Simulation summary

Q: What does HSE06 + SOC give for GaSb/In0.5625Al0.1875Ga0.25As0.4375Sb0.5625 on GaSb(001)?
A: The ΔEc (In0.5625Al0.1875Ga0.25As0.4375Sb0.5625 relative to GaSb) is -0.322 eV, the ΔEv (GaSb relative to In0.5625Al0.1875Ga0.25As0.4375Sb0.5625) is 0.251 eV, the calculated bandgap of GaSb is 0.589 eV and the calculated bandgap of In0.5625Al0.1875Ga0.25As0.4375Sb0.5625 is 0.518 eV.